Simulation summary

With Boltzmann equation in r²SCAN+U, we obtain for triclinic FeVMoO₇ (P1̄, #2) (remark: without scattering by spins) a ratio of maximum to minimum directional lattice thermal conductivity at 300 K from the Boltzmann transport equation with r2SCAN+U of 1.72, a lowest directional κL at 300 K (r2SCAN+U, phonon BTE) of 1.16 W m⁻¹ K⁻¹, a κl,avg (300 K, phonon BTE, r2SCAN+U) of 1.52 W m⁻¹ K⁻¹ and an average κ_lat (r2SCAN+U, 300 K, grain size 50 nm) of 1.4 W m⁻¹ K⁻¹.